hexagonal HfNiP (P6<sub>3</sub>/mmc, no. 194) by DFT-r2SCAN -> plasma frequency 4.31 eV, rms Fermi velocity 4.57 ×10⁵ m/s, resistivity times mean free path 12.9 ×10⁻¹⁶ Ω m², lowest plasma frequency 4.16 eV, highest plasma frequency 4.60 eV, resistivity times mean free path along best axis 12.5 ×10⁻¹⁶ Ω m²
tetragonal Sr<sub>2</sub>Au<sub>4</sub>In<sub>2</sub>Ga (I4/mmm, no. 139) by DFT-r2SCAN -> volume 24.2 Å³ per atom